Calculated properties

| Formula | Symmetry | Method | Bulk modulus K [GPa] |
|---|---|---|---|
| Pt₅ZnAl₂ | Cmmm, #65 | r²SCAN | 224 |
| NH₄(HF)₃F | R3c, #161 | r²SCAN+rVV10 | 22 |
| MgV₆O₁₅ | P1, #1 | r²SCAN+U | 92 |
| FeAl(BO₃)₂ | R-3, #148 | r²SCAN+U | 211 |